DFT results

formula & space group & case & theory & remark & heat of formation [eV atom⁻¹] & measured \\
\hline
Y$_2$GaAlO$_6$ & P-6m2 & - & SevenNet-l3i5 (machine-learned potential) & - & -2.96 & - \\
ordered InSe$_{0.75}$S$_{0.25}$ & Cm & - & PET-OMat-S+D3(BJ) (machine-learned potential) & - & -0.52 & - \\
BeGeAs$_2$ & R3m & - & PET-MAD-S 1.6 (machine-learned potential) & - & -0.19 & - \\
CsAuC$_2$N$_2$ & R-3 & - & LAK & doubtful: it includes the strain energy of another functional's geometry & -0.27 & - \\
MgGa$_2$O$_4$ (magnesium gallium oxide) & R3m & - & GGA-PBEsol & - & -2.20 & - \\
Re$_2$NiSn & Ama2 & - & GGA-PBEsol & doubtful: it includes the strain energy of another functional's geometry & 0.26 & - \\
Pt$_3$NiGe$_2$Si$_2$ & Pm & - & SevenNet-0 (machine-learned potential) & - & -0.57 & - \\
AgZn$_2$Sn & F-43m & - & RPBE & - & 0.17 & - \\
ordered MnGa$_{0.75}$Al$_{0.25}$ & Pmmm & - & rev-vdW-DF2 & doubtful: it includes the strain energy of another functional's geometry & -0.15 & - \\
Zr2V2WMo & C2/m & - & SevenNet-0 (machine-learned potential) & - & -0.14 & - \\
InS (indium(II) sulfide) & P6$_3$/mmc & starting from the wurtzite structure & PET-OMAD-S (machine-learned potential) & doubtful: it includes the strain energy of another functional's geometry & -0.34 & InS (Pnnm): formation enthalpy = -138.1 kJ/mol, or -0.7157 eV/atom (298.15 K) \\
tetragonal indium(II) telluride & - & - & WC & - & -0.28 & formation enthalpy = -17.2 kcal/mol (298 K) \\